Formula, Space group, Functional, Hyperbolic spectral bandwidth Δ(ħω) [eV], Average interband ε₂ between 800 and 2500 nm
Sc2PdGe, P21/m, r2SCAN, 0.00, 35
LaSn2Sb, P4/mmm, r2SCAN+rVV10, 0.00, 36
Mg6Ga5Sn, #65, r2SCAN, 0.13, 22
Zr3Pd2Zn, #123, r2SCAN, 0.00, 46